amorphous In-Ga-Zn oxide (In:Ga:Zn = 1:1:4), O atom (bonded to 2 Ga and 2 Zn; 3.80 Å from the defect) at an O vacancy with one H 3.0 Å away (charge -1; as H on metal; the missing O was bonded to 1 In and 2 Zn; the metals nearest to the vacant site are In at 1.5 Å, Zn at 1.7 Å, Zn at 2.6 Å, Ga at 3.1 Å and Zn at 3.1 Å) by r²SCAN (remark: not checked against measurements; a learned potential made the glass; metals trap two of the electrons, and in HSE06 such forms are almost never as stable as charge +1; without the cell's charged background, about 0.2 eV higher per unit of positive charge; with the core hole its sign may differ) → O 1s XPS binding energy shift (initial-state approximation) referenced to the mean of all O sites in the defect-free film 1.30 eV, change in the atom's initial-state O 1s binding energy on introducing the defect -0.12 eV
Si(100)-(2×1) with one Si–NH2 and one Si–H on every dimer (same-side NH2 ordering along the row), reaction N-H* + Ti(NMe2)4 → N-Ti(NMe2)3* + HNMe2 (first ligand exchange), cell area 1.18 nm² by r2SCAN+rVV10 (remark: its k-points omit Γ, so the gap may be too wide) → vacuum-referenced highest occupied level of the unreacted slab -4.53 eV, E_LUMO of the slab vs. vacuum (before the step) -3.01 eV, energy of the slab's highest occupied state with respect to vacuum after reaction and desorption of any gaseous byproduct -4.06 eV
monoclinic zirconium dioxide (space group P2_1/c, No. 14), Nb_Zr–Cl_O pair, charge +1, spin 1/2, on the O site with 3 Zr at a mean 2.09 Å, about C1 symmetry, nucleus: Nb with 6 O at 2.03 to 2.20 Å and 1 Cl at 2.37 Å, part of the defect and with the most spin by r2SCAN on HSE06 geometries → N↑ − N↓ in the atom's Voronoi cell 0.704 electrons
reaction Ir(EtCp)(cod)* + O* → Ir(cyclo[CCH2CH2CHCHCH2CH2CH])(EtCp)* + OH* on Ir(100), cod: 1,5-cyclooctadiene by harmonic transition-state theory on r2SCAN+rVV10//rev-vdW-DF2 (remark: the same calculation in rev-vdW-DF2 missed its lab check on barriers; an adsorbate's ring lies on the surface, and has nearly left its metal) → log10 kb (s⁻¹ per site, unit coverages) at 300 °C -36.5
YAG garnet, Ir_Y center by HSE06 (remark: spin-orbit coupling matters here, and is left out; less sure for a partly filled d or f shell; a charge may not be stable; the carriers may be the host's own; the host's gap may be too narrow) → (+2/+3) defect level above the top of the valence band 0.18 eV, (+2/+3) defect level below the bottom of the conduction band 6.11 eV
transition state of the gas-phase abstraction reaction between B(CH3)3 and CF3 to give B(CH2)(CH3)2 and CHF3, doublet-state reaction by ωB97X-D3(BJ) → breaking C–H bond length 1.28 angstrom, bond order (Mayer) of the C–H bond undergoing cleavage 0.61, incipient C–H bond distance 1.44 angstrom, Mayer bond index for the forming C-H bond 0.39
bare monoclinic HfO2(-111), ordered monolayer of the phosphonic acid C7H9O3P (R-PO(OH)2 → RPO3H* + H*, R = benzyl, H* on a surface anion) by r2SCAN+rVV10 on rev-vdW-DF2 geometries (remark: not checked against measurements; a small difference, which magnifies errors; at one density or more, a proton has passed between the heads, so the equation gives their average form; at one density or more, protons moved, so the layer isn't quite the equation's product) → incremental reaction energy per added molecule (2.29 → 4.58 nm⁻², negative if exothermic) -1.9 eV
MgZnSe2 (space group P-4m2, No. 115), P_i center, atomically ordered alloy by r2SCAN+rVV10 (remark: the guest may have taken a host atom's site) → phosphorus Bader net charge at a total defect charge of +3 0.36 e
the aqueous cleavage of the Ti-N bond of Ti(OH)3-NH2 (a cluster model of the oxidised surface of a nitride of Ti) by HF2⁻, 3 further explicit waters, etchant at 1 mol/L, a path on which the metal first binds the new group by ωB97M-V/C-PCM//B3LYP-D4 (remark: this method missed its lab check; the metal has fewer neighbors than in many solids, so may react far more easily than its film; the metal may hold too few waters; ωB97M-V's barriers on metals are below measured ones) → maximum Gibbs energy rise from the reactants or any minimum to a later transition state at 25 °C 21.7 kJ mol⁻¹, common logarithm of the transition-state theory (TST) rate per bond per second in 1 molar etchant at 25 °C 9.0
anatase TiO2 (space group I41/amd), Ni on Ti's site, charge +2, spin 1, about C2 symmetry, nucleus: Ti with 6 O at 1.87 to 2.37 Å, 2.37 Å from the atom with the most spin, mean of 2 alike by PBEsol on HSE06 geometries (remark: a lower, rearranged state exists) → N↑ − N↓ in the atom's Voronoi cell -0.008 electrons
La–Gd co-doped polar o-phase Hf0.5Zr0.5O2 (Pca2_1) with La on 3.12% and Gd on 3.12% of cation sites, compensated by vacancies on 1.56% of O sites, zero external stress, single Hf15Zr15LaGdO63 SQS cell, concerted ferroelectric switching via tetragonal geometry by LDA (remark: the same calculation in r2SCAN+rVV10 missed its lab check; real films switch at far lower fields) → Ec,int from the path's maximum slope, forward direction 9.5 MV/cm, backward intrinsic coercive field (maximum-slope estimate from the switching path) 6.7 MV/cm
Al3Hf (space group I4/mmm), D022 structure by RPBE on rescaled r2SCAN geometries (remark: not checked against measurements) → bulk ballistic G/A along [110] (T = 300 K) 0.454 ×10¹⁵ S/m²
α-quartz silica (space group P3_221, No. 154), F_i–Sn_Si pair, lowest-energy configuration for each charge state by DD-r2SCAN (remark: not checked against measurements) → lowest principal elastic dipole moment at charge -1 and EF = Ev (positive sign: defect expands the lattice) 3.0 eV, P2 (principal elastic dipole components ordered P1 ≤ P2 ≤ P3, positive = expansive), q = -1, EF = E_VBM 7.2 eV, maximum eigenvalue of the elastic dipole tensor Pij for q = -1 and EF = E_VBM (positive = expansive) 14.4 eV
Hf0.5Zr0.5O2-on-SiO2 dielectric stack on the (001) surface of silicon, O atom (bonded to 1 Zr at 2.07 Å and 2 Hf at 2.17 to 2.19 Å; 4.1 Å from the defect's centre; 4.3 Å into the amorphous Hf0.5Zr0.5O2 from the SiO2/Hf0.5Zr0.5O2 interface nearest the channel's upper face) at interstitial H (charge -1; 4.7 Å into the amorphous Hf0.5Zr0.5O2 from the SiO2/Hf0.5Zr0.5O2 interface nearest the channel's lower face) in a stack by HSE06 ΔSCF (remark: atoms' shifts narrowly missed their lab check; one small model of the interface; includes this model's interface dipole) → O 1s BE shift vs. the mean BE inside defect-free a-SiO2 on the channel's top surface -1.88 eV
gaseous SnFBr3, name: tribromofluorotin by binary-encounter-Bethe (BEB) theory on G0W0 levels//ωB97X-D3(BJ) (remark: not checked against measurements) → total electron-impact ionization cross section at 100 eV 15.3 Å², total electron-impact ionization cross section at 200 eV 11.8 Å², total electron-impact ionization cross section at 500 eV 6.77 Å², total electron-impact ionization cross section at 1000 eV 4.06 Å²
tantalum (Ta) (space group P4_2/mnm, No. 136), S_i center, S2 partial pressure of 1 bar, provided no compound precipitates by PBEsol on rescaled r2SCAN geometries (remark: not checked against measurements; beyond the dilute limit, so only a formal value) → log10 of the sulfur solubility (atoms per host atom) at 100 °C 13.5, log10 of the sulfur solubility (atoms per host atom) at 400 °C 4.9, log10 of the sulfur solubility (atoms per host atom) at 800 °C 1.0
zirconium silicate (ZrSiO4) (space group I4_1/amd, No. 141), N_O–La_Zr pair, lowest-energy configuration for each charge state by DD-r2SCAN (remark: the spin is unsure; the pair may not be bound; not checked against measurements) → (-1/0) defect level above the top of the valence band 2.77 eV, rate of change with pressure of ET − EV for the (0/-1) level -1 meV/GPa, ∂(E_CBM − ε(0/-1))/∂P 28 meV/GPa
reaction HF + [SiF3(BH3)]⁻ → SiF4 + [BH4]⁻ in aqueous solution, undissociated species, c = 1 mol/L, pure H2O as implicit solvent only by DLPNO-CCSD(T)/CBS//B3LYP-D4 plus ωB97M-V/SMD solvation (remark: checked against only a few measurements; the continuum hydrates HF too weakly; continuum solvation is poor at so high a charge) → ΔG at 25 °C -68.9 kJ mol⁻¹
gas-phase addition reaction of RuOF4 with HF giving Ru(OH)F5 by ωB97M-V//ωB97X-D3(BJ) (remark: spin-contaminated) → κ(Eckart, 100 °C) at the highest triplet-path TS 2.1, κ(Eckart, 200 °C) at the highest triplet-path TS 1.5, κ(Eckart, 300 °C) at the highest triplet-path TS 1.3, κ(Eckart, 400 °C) at the highest triplet-path TS 1.2
F⁻-induced Si–C bond scission in Si(CH3)(OH)2–CH3 (low-k SiCOH cluster model) in aqueous solution, 3 additional explicit water molecules, 1 M etchant, associative mechanism by ωB97M-V/SMD//B3LYP-D4 (remark: this method missed its lab check) → gas-phase electronic contribution to the activation free energy at 25 °C 11.1 kJ mol⁻¹, solvation contribution to the Gibbs free energy of activation (implicit solvent, 25 °C) 95.7 kJ mol⁻¹, ΔZPE‡ at 25 °C 2.2 kJ mol⁻¹, thermal enthalpy term in the activation free energy at 25 °C -3.4 kJ mol⁻¹, entropic contribution (−TΔS‡) to the Gibbs free energy of activation at 25 °C 61.1 kJ mol⁻¹
amorphous In-Zn mixed oxide with a molar In-to-Zn ratio of 1:1, Zn atom (with a share of the trapped electrons; neighbours O at 1.93, 1.98 and 2.05 Å; nearest metal In at 2.63 Å; 2.48 Å from the defect) at interstitial H (charge -1; as a hydroxyl; nearest metals Zn at 2.5 Å, Zn at 2.5 Å, In at 2.6 Å, In at 2.9 Å and In at 3.1 Å) by r²SCAN (remark: a learned potential made the glass; it may ionize in a larger cell; metals trap two of the electrons, and in HSE06 such forms are almost never as stable as charge +1; includes a lasting rearrangement of the glass) → ns(defect) − ns(no defect) within the same atom's sphere 0.06
activated complex of the gas-phase ligand exchange MoF5 + SiH3N(CH3)2 → Mo(N(CH3)2)F4 + SiH3F, doublet-state reaction by ωB97X-V → incipient Si–F bond distance 1.78 angstrom, Mayer bond index for the forming Si-F bond 0.62
decomposition of surface-bound Ni(PF3)4 to surface-bound Ni(PF3)3 and PF3 on aluminum-terminated Ni2Al3(10-11) by r2SCAN+rVV10//rev-vdW-DF2 (remark: the same calculation in rev-vdW-DF2 missed its lab check; only an estimate, as no saddle converged) → ETS − EIS, with the adsorbed reactant as initial state 0.97 eV, apparent activation barrier, referenced to the gas-phase reactant 0.40 eV
acid hydrolysis of the Si–F bond in Si(OH)3-F by aqueous H3O⁺, 1 M etchant, 4 more waters treated explicitly, associative channel, distinct from the lowest-lying path found by DLPNO-CCSD(T)/CBS//B3LYP-D4 plus ωB97M-V/SMD solvation (remark: this method missed its lab check; probably too high, as the hydronium must stay beside the bond) → maximum Gibbs energy rise from the reactants or any minimum to a later transition state at 25 °C 102.2 kJ mol⁻¹
6-atom zinc cluster on oxygen-covered W(110) (1/2 monolayer, three-fold hollows, 2×1), before reaction with the surface by PBEsol (remark: the same calculation in r2SCAN+rVV10 missed its lab check; a larger cell may hold a lower, longer shape; the flat form isn't level) → heaped or upright minus flat-lying energy difference 0.24 eV
NH3-assisted hydrolysis of the Si–C bond in Si(OSiH3)(OH)2-CH3 (a low-k organosilicate cluster model) in aqueous solution, 3 additional explicit water molecules, 1 M etchant, associative mechanism by ωB97M-V/SMD//B3LYP-D4 (remark: this method missed its lab check) → Gibbs energy change ΔG for forming the prereaction complex from the separated reactants at 25 °C 21.8 kJ mol⁻¹, G_rel of the Si–O bond-forming, H-transfer transition state TS1 (25 °C, zero at separated reactants) 62.3 kJ mol⁻¹, G_rel of the intermediate (adduct, 25 °C, separated reactants as reference) 62.1 kJ mol⁻¹, free energy of the second transition state (Si–C bond breaking and hydrogen transfer) relative to the isolated reactants at 25 °C 153.6 kJ mol⁻¹, ΔG of the product complex vs. separated reactants (25 °C) -72.3 kJ mol⁻¹
rutile SnO2 (space group P42/mnm), N on O's site next to interstitial H, charge 0, Cs symmetry, local vibrational mode: the highest of 4, mainly a stretch of N-H by RPBE at r2SCAN's lattice → harmonic vibrational frequency 3291 cm^-1
a free-standing (001) film of 6 cation layers cut from polar orthorhombic (Pca21) Hf0.5Zr0.5O2, polar axis c, Hf and Zr in alternate planes, 1×2 cell, with 2 × (OH⁻ added on the positive face and H⁺ added on the negative face), doped with 1 Ba for Hf and 1 O vacancy per 53 Å² cell, dopants in the outermost cation layer at the polarization's positive face by r2SCAN on r2SCAN+rVV10 geometries (remark: not checked against measurements; includes a lasting rearrangement of the host) → Ba solution energy with rock-salt BaO as the Ba source and monoclinic HfO2 as the sink -1.842 eV per Ba
zinc-blende ZnS (space group F-43m, No. 216), Pt_Zn center, μi = μi(pure element) for every species by r2SCAN with HSE06 band edges (remark: not checked against measurements) → defect formation energy at mid-gap 3.19 eV, favored charge state for the Fermi level at the gap center 0.00 e
amorphous Ga-Zn oxide (Ga:Zn = 2:1), H atom (neighbours Ga at 1.61 Å (which has 3 O), Ga at 1.75 Å (4 O); nearest O at 2.57 and 2.57 Å) at an O vacancy with one H 3.6 Å away (charge -1; as H on metal; the missing O was bonded to 2 Ga and 1 Zn; the metals nearest to the vacant site are Ga at 1.5 Å, Ga at 1.6 Å, Zn at 2.1 Å, Ga at 3.2 Å and Ga at 3.2 Å) by r²SCAN (remark: such values missed their lab check, which had only other elements; a learned potential made the glass; metals trap two of the electrons; includes a lasting rearrangement of the glass) → ²H quadrupole coupling C_Q (eQV_zz/h) 0.089 MHz, electric-field-gradient (EFG) asymmetry η 0.25
cubic Y2O3 (space group Ia-3), Hf on Y's site next to a vacancy of Y, charge -1, spin 1/2, on the Y site with 6 O at a mean 2.28 Å and the Y site with 6 O at a mean 2.28 Å, about C1 symmetry, nucleus: O with 4 Y at 2.27 to 2.37 Å, 2.76 Å from the atom with the most spin by DD-PBE0 on HSE06 geometries (remark: this charge is never the stable one) → Fermi contact hyperfine coupling a_iso of ¹⁷O -6.17 MHz, ¹⁷O anisotropic hfi parameter (A∥ − a)/2 -7.07 MHz, e²qQ/h for ¹⁷O -0.55 MHz, N↑ − N↓ in the atom's Voronoi cell 0.038 electrons
amorphous In-Ga oxide (In:Ga = 1:5), O atom (bonded to 1 In and 2 Ga; 3.60 Å from the defect) at an O vacancy (charge +2; the missing O was bonded to 3 Ga; nearest metals Ga at 1.8 Å, Ga at 2.0 Å, Ga at 2.3 Å, Ga at 2.5 Å and Ga at 3.2 Å) by r²SCAN (remark: such values missed their lab check; a learned potential made the glass; includes a lasting rearrangement of the glass) → ¹⁷O C_Q 6.32 MHz, electric-field-gradient (EFG) asymmetry η 0.23